{"formula": "monolayer MoS2 on Ru(11-20)", "xc": "r²SCAN+rVV10 with HSE06 band edges", "remark": "this method failed a lab check: a barrier's change between two contacts, against spectra", "φBn [eV]": 0.962, "φBp [eV]": 1.116}
{"formula": "P63/mmc ZrNi3(0001) on P21/m HfSe3(001)", "xc": "r²SCAN+rVV10", "shortest interfacial contact distance [angstrom]": 2.32, "interface dipole barrier [eV]": -0.12}
{"formula": "amorphous Sr0.6Nd0.4O1.2 on 4H-SiC", "xc": "r²SCAN with hybrid band edges", "remark": "a learned potential made the glass; this method failed a lab check: barrier for electrons; 4f levels left out", "conduction band offset (barrier for electrons) [eV]": -0.613}
{"formula": "cubic Au(100) on top of tetragonal Ba₂CaWO₆(001)", "xc": "r²SCAN+rVV10", "shortest interfacial contact distance [angstrom]": 2.19, "interface dipole barrier [eV]": 2.54}
{"formula": "a-Ge₂Y₂O₇ on 4H-SiC", "xc": "dielectric-dependent PBE0", "remark": "a learned potential made the glass", "calculated band gap of the dielectric [eV]": 6.034}
{"formula": "film of Ti₅Si₃ on CdS(0001̄)", "xc": "DFT-r2SCAN", "interfacial energy [J/m^2]": -0.54}
{"formula": "F-43m GaSb(100) on I-42m Cu2HgSiTe4(001)", "xc": "r²SCAN+rVV10", "work of separation [J/m^2]": 1.06, "shortest interfacial contact distance [angstrom]": 2.51, "interface dipole barrier [eV]": 0.55}
{"formula": "P63/mmc InSe(0001) on P-3m1 CaI2(0001)", "xc": "r²SCAN+rVV10", "work of separation [J/m^2]": 0.17, "shortest interfacial contact distance [angstrom]": 3.83, "interface dipole barrier [eV]": 0.15}
{"formula": "Cmcm YGe(010) on Pnma BaCu2S2(100)", "xc": "r²SCAN+rVV10", "remark": "this method failed a lab check: work of separation", "work of separation [J/m^2]": 2.00}
{"formula": "Tl(0001) on MoB(112) (α-MoB structure)", "xc": "r²SCAN+rVV10", "work of separation [J/m^2]": 1.61, "interfacial work of adhesion (bounded above by 2γ of the metal) [J/m^2]": 0.94, "Young–Dupré contact angle [deg]": 0, "interface distance d_int [angstrom]": 2.28}
{"formula": "hexagonal Pt₂B(101̄0) on top of tetragonal CuGaSe₂(103)", "xc": "r²SCAN+rVV10", "shortest interfacial contact distance [angstrom]": 2.01, "interface dipole barrier [eV]": 0.38}
{"formula": "hexagonal Al₅C₃N(0001) on top of monoclinic AlGa₃N₄(010) [wurtzite (11-20)]", "xc": "r²SCAN+rVV10", "work of separation [J/m^2]": 1.46, "shortest interfacial contact distance [angstrom]": 1.90, "interface dipole barrier [eV]": -0.87}
{"formula": "K-ended KMgF₃(001) (cubic perovskite type)/CuAu(101) interface", "xc": "r²SCAN+rVV10 with HSE06 band edges", "φBn [eV]": 5.71}
{"formula": "LaRu2 on c-BN(001)", "xc": "DFT-r2SCAN", "interfacial energy [J/m^2]": 2.53}
{"formula": "amorphous SiO₂/largely crystalline HfO₂ stack with an U–B oxide layer, 75% U and 25% B", "xc": "DFT-r2SCAN", "remark": "a learned potential made the glass", "Vth change [V]": -0.336, "increase in stack thickness [angstrom]": 3.641, "excess energy per cation over the crystalline oxide [eV]": 0.302}
{"formula": "rhombohedral MgTiO₃(101̄4)/orthorhombic BaNb₂O₆(010) interface", "xc": "r²SCAN+rVV10 with HSE06 band edges", "valence band discontinuity ΔEv (positive if higher in MgTiO₃) [eV]": -0.52, "conduction band discontinuity ΔEc (positive if higher in MgTiO₃) [eV]": 0.40}
{"formula": "ZnSe₀.₀₆₂₅Te₀.₉₃₇₅/Zn₀.₆₂₅Mg₀.₃₇₅Se₀.₂₅Te₀.₇₅ interface grown on ZnSe₀.₀₆₂₅Te₀.₉₃₇₅(110)", "xc": "HSE06+SOC", "conduction band discontinuity ΔEc (positive if higher in Zn₀.₆₂₅Mg₀.₃₇₅Se₀.₂₅Te₀.₇₅) [eV]": -0.131, "valence band discontinuity ΔEv (positive if higher in ZnSe₀.₀₆₂₅Te₀.₉₃₇₅) [eV]": 0.350, "calculated bandgap of ZnSe₀.₀₆₂₅Te₀.₉₃₇₅ [eV]": 1.922, "calculated bandgap of Zn₀.₆₂₅Mg₀.₃₇₅Se₀.₂₅Te₀.₇₅ [eV]": 2.141}
{"formula": "tetragonal Ta₂Si(112) on top of tetragonal ZrSiSe(001)", "xc": "r²SCAN+rVV10", "work of separation [J/m^2]": 1.57, "shortest interfacial contact distance [angstrom]": 2.49, "contact potential difference [eV]": -1.16}
{"formula": "PbZr₀.₇₅Ge₀.₂₅O₃/CaHfO₃ interface grown on KTaO₃(001)", "xc": "a dielectric-dependent hybrid+SOC", "remark": "this method failed a lab check: barrier for electrons", "conduction band discontinuity ΔEc (positive if higher in CaHfO₃) [eV]": 2.552}
{"formula": "crystalline MoRe/a-ZrO₂ gate stack, interfacial oxygen 7 nm⁻²", "xc": "DFT-r2SCAN", "remark": "a learned potential made the glass", "Φm of the separated electrode [eV]": 5.654, "W_sep (unrelaxed) [J/m^2]": 2.754}
{"formula": "cubic PbS(100) on top of cubic GaN(110)", "xc": "r²SCAN+rVV10", "work of separation [J/m^2]": 0.84, "shortest interfacial contact distance [angstrom]": 2.28, "interface dipole barrier [eV]": -0.75}
{"formula": "2D heterostructure Sb₂Te₃/InSe", "xc": "r²SCAN+rVV10", "binding energy between the layers [meV/Å²]": 13.33, "vertical distance between the layers [angstrom]": 3.519, "interfacial dipole step ΔV [eV]": -0.086}
{"formula": "Sc₂Si₂O₇(110) (thortveitite type)/Cr(110) interface", "xc": "r²SCAN+rVV10 with HSE06 band edges", "φBn [eV]": 1.45}
{"formula": "SrSnO3/Ba0.5Ca0.5Sn0.25Ti0.75O3 on KTaO3(001)", "xc": "a dielectric-dependent hybrid+SOC", "remark": "this method failed a lab check: barrier for electrons", "conduction band discontinuity ΔEc (positive if higher in Ba₀.₅Ca₀.₅Sn₀.₂₅Ti₀.₇₅O₃) [eV]": -0.296}